First-principles data

r2SCAN+D3(BJ) predicts that HfVTi2O8 in Pmm2 has a net magnetic moment μ of 0.08 μ_B/atom.
PBE predicts that Ru2Co2Cu3Al7 in P4mm (+2.4% biaxial strain in the (001) plane, other dimensions held) has a net magnetic moment μ of 0.02 μ_B/atom.
In experiments on unstrained Fe4N (γ′, antiperovskite, Pm-3m), the saturation moment per atom is 1.77 μB (0 K). LDA (VWN) gives Fe4N in Pm-3m (+1% uniaxial strain along [001], other dimensions held) a net magnetic moment μ of 1.48 μ_B/atom.
PBEsol gives PdCoNi6 in R-3m a net magnetic moment μ of 0.69 μ_B/atom.
rev-vdW-DF2 gives Cr4OTe3Cl4 in Pmm2 a net magnetic moment μ of 1.06 μ_B/atom.
revTPSS gives Mn4HgPb in P-6m2 a net magnetic moment μ of 0.04 μ_B/atom.
LDA gives rutile MnF2 a net magnetic moment μ of 0.00 μ_B/atom.
PBE gives Ta3Ni2Si in Fd-3m a net magnetic moment μ of 0.00 μ_B/atom.
PBEsol predicts that ZrCo2H4 in I41/a (on the lattice of ZrV2H4) has a net magnetic moment μ of 0.37 μ_B/atom.
r2SCAN+rVV10 predicts that a free-standing 2D crystal of Fe2SbPSe6 (+6% biaxial strain in its plane) has a net magnetic moment μ of 0.20 μ_B/atom.
PBE predicts that RuCoCuAl3 in Amm2 (+2.4% uniaxial strain along [100], other dimensions held) has a net magnetic moment μ of 0.09 μ_B/atom.
In the lab, unstrained PtNi3 (Cu3Au type, Pm-3m) shows a saturation moment per atom of 0.415 μB (0 K, ordered state). WC gives L12 PtNi3 (on the lattice of PtCu3) a net magnetic moment μ of 0.63 μ_B/atom.